Calculated properties

ordered Ba0.75Sr0.25O in Pm-3m | DFT (r2SCAN) | harmonic mean of the directional hole effective masses 0.950 m_e
α-PbO2-type SnO2, neutral vacancy on the Sn sublattice, cell size N_atoms = 48 | DFT (PBEsol) | net μ_spin per cell 4 Bohr magnetons | largest atomic spin magnetic moment 0.521 Bohr magnetons